DFT results

HSE06 gives MgCdO2 in R3m an electron effective mass of 0.28 m_e.
HSE06 gives Zr₂AuB₂ in Cmmm (remark: doubtful: it includes the strain energy of another functional's geometry) a formation energy of -0.82 eV/atom.